Within PBE+U, HfTiSnSiO8 (space group I-4m2) (remark: doubtful: the cell and its end members may not have kept one structure) is found to have a mixing enthalpy with respect to I-4m2 Hf<sub>2</sub>SnSiO<sub>8</sub> and I-4m2 Ti<sub>2</sub>SnSiO<sub>8</sub> of -18.29 meV/atom.